{"compound": "BeCN2", "space_group": "#119", "system": "Fe interstitial defect (Fe_i)", "method": "the study of a defect (r2SCAN, against HSE06's band edges)", "defect's formation energy in mid-gap, under the growth that favours it [eV]": 4.14, "interstitial's formation energy in mid-gap, from its element [eV]": 3.93}
{"compound": "Y5SiTe4", "space_group": "#12", "method": "r2SCAN+rVV10", "bulk modulus [GPa]": 65}